DFT results

Stillinger-Weber (force field) run on CdHgSe2 in Pmn21, (110) surface, 11.4 Å film finished: surface energy = 0.57 J/m2
PET-MAD-S 1.6 (machine-learned potential) run on tetragonal WNbSi4 in I41/amd, no. 141, (001) surface plane, 16.0 Å thick film finished: surface energy = 2.06 J/m2
PET-OMat-S (machine-learned potential) run on orthorhombic Ni2GaAs in Pmn21, no. 31, (100) surface plane, 6.9 Å thick film finished: surface energy = 1.20 J/m2
PBE run on orthorhombic TiVO4 in Cmmm, no. 65, (100) surface plane, 13.0 Å thick film finished: surface energy = 0.21 J/m2